First-principles data

formula & space group & system & theory & calculated width of the largest electronic gap close to E$_{F}$ [eV] & calculated energy separation between the highest filled and lowest empty states [eV] & expt. \\
\hline
monoclinic As$_{6}$B$_{5}$Ga & Cm & neutral Ga$_\text{B}$ (site 4 of 5), 36-atom host supercell & PBE0@PBE & 1.712 & 1.712 & - \\
W3MoSSe7 & P3m1 & - & LDA & 0.652 & 0.652 & - \\
In5AlAs6 & P1 & - & r2SCAN & 0.399 & 0.399 & - \\
B1 INa & - & - & HSEsol & 4.647 & 4.647 & band gap = 5.9 eV (300 K, Tl-activated scintillator) \\
rhombohedral Mg$_{4}$O$_{5}$Zn & R$\bar{3}$m & - & HSE03 & 4.756 & 4.756 & - \\
2H-MoS$_{2}$ & - & biaxially strained by +1% in the (0001) plane & HSE03 & 1.122 & 1.122 & - \\
rhombohedral SeTeZn$_{2}$ & R3m & - & mBJ & 1.808 & 1.808 & ZnSe0.5Te0.5 (alloy, F-43m): band gap = 2.3 eV \\
BiSb$_{3}$SeTe$_{5}$ & - & 2D slab & LDA & 0.629 & 0.629 & - \\